Calculated properties

When the Ge–O complex (Ge_Y–Oᵢ) in cubic Y₂O₃ in Ia3̄ (charge 0, spin 1/2, on the Y site with 6 O at a mean 2.28 Å, about C1 symmetry, nucleus: Y with 7 O at 2.18 to 2.61 Å, 2.18 Å from the atom with the most spin) is calculated with HSE06 (remark: this charge is never the stable one; the isotropic part lacks core polarization), the ⁸⁹Y hyperfine A-tensor eigenvalue of smallest magnitude is 1.97 MHz, the intermediate-magnitude principal component of A(⁸⁹Y) is 3.13 MHz and the ⁸⁹Y hyperfine A-tensor eigenvalue of largest magnitude is 3.57 MHz.